DFT results

AgS2 (Fmmm), Hg_Ag defect, 1 of 10 replaced | HSE06+D3(BJ) | mean density of states in a window of roughly ±0.4 eV centred on E_F 0.139 states/eV per atom
Cs3F2Cl (P-3m1) | SevenNet-l3i5 (machine-learned potential) | V/N 33.5 Å³/atom
Ti4SiC2Sb (P-6m2), neutral Si_C defect, 32-atom cell, μ_i = μ_i(pure element) | BEEF-vdW | formation enthalpy 2.97 eV
LaRuNiAs2 (P4/nmm), (100) face, slab thickness = 6.4 Å | BEEF-vdW | calculated bandgap energy 0.00 eV
CaPtSi (P213) | SevenNet-l3i5 (machine-learned potential) | V/N 21.7 Å³/atom
In3SnBi (C2/m), (100) face, slab thickness = 11.4 Å | HSE06 | WF 4.03 eV
SrSc2O4 (Cmcm), neutral O vacancy (next to 4 Sc), 42-atom cell | DD-r2SCANH | calculated max. energy gap near E_F 2.983 eV | calculated energy gap between occupied and unoccupied states 2.054 eV
orthorhombic perovskite scandium aluminate, Mn_Al defect, 1 of 8 replaced | r2SCAN+rVV10 | substitution energy 3.53 eV